Computed values

With r²SCAN, we obtain for the Al₃Fe₇ (001) surface (#123) (slab: large) an adsorption energy of N by r2SCAN of -1.32 eV, an adsorption energy of O by r2SCAN of -0.95 eV and an adsorption energy of N less that of O by r2SCAN of -0.371 eV.